reaction Ru(C2H5)Cp(CO)2* + O* → Ru(C2H4)Cp(CO)2* + OH* on Ru(10-15)
functional: harmonic transition-state theory on rev-vdW-DF2
remark: this method missed its lab check on barriers
log10 of the site-normalized forward rate constant in s⁻¹ at unit coverages, 200 °C: -8.7
log10 of the site-normalized forward rate constant in s⁻¹ at unit coverages, 300 °C: -5.1
log10 of the site-normalized forward rate constant in s⁻¹ at unit coverages, 400 °C: -2.5
log10 k$_{b}$ (s⁻¹ per site, unit coverages) at 300 °C: -16.0

reaction Ir(acac)(CO)2* + O* → Ir(CO)2* + CH3C(O)2CHC(CH3)O* on Ir(211), acac: acetylacetonate
functional: harmonic transition-state theory on rev-vdW-DF2
remark: this method missed its lab check on barriers; the saddle is only one stage's, and another may be higher; DFT didn't follow the whole path; the saddle is mainly another motion than the bond's breaking
log10 of the site-normalized forward rate constant in s⁻¹ at unit coverages, 200 °C: -12.9
log10 of the site-normalized forward rate constant in s⁻¹ at unit coverages, 300 °C: -8.7
log10 of the site-normalized forward rate constant in s⁻¹ at unit coverages, 400 °C: -5.8
log10 k$_{b}$ (s⁻¹ per site, unit coverages) at 300 °C: -2.9

CH$_{2}$CCH* dissociation to CH$_{2}$C* + CH* over the Ru/Si-terminated CsCl-type RuSi(110) slab
functional: harmonic transition-state theory on optB88-vdW//rev-vdW-DF2
remark: the same calculation in rev-vdW-DF2 missed its lab check on barriers
log10(k$_{f}$/s⁻¹) at 200 °C: 3.8
log10(k$_{f}$/s⁻¹) at 300 °C: 5.5
log10(k$_{f}$/s⁻¹) at 400 °C: 6.6
log10 k$_{b}$ (s⁻¹ per site, unit coverages) at 300 °C: 5.3

*SiHBr$_{3}$ → *SiBr$_{3}$ + *H on C54-TiSi$_{2}$(111) (Si-terminated)
functional: harmonic transition-state theory on r2SCAN+rVV10//rev-vdW-DF2
remark: the same calculation in rev-vdW-DF2 missed its lab check on barriers; no saddle, as the path falls straight to the products
log10(k$_{f}$/s⁻¹) at 200 °C: 13.0
log10(k$_{f}$/s⁻¹) at 300 °C: 13.0
log10(k$_{f}$/s⁻¹) at 400 °C: 12.9
log10 k$_{b}$ (s⁻¹ per site, unit coverages) at 300 °C: 5.7
log10 of the fraction of gas-phase collisions with the surface that lead to reaction at 300 °C: -0.4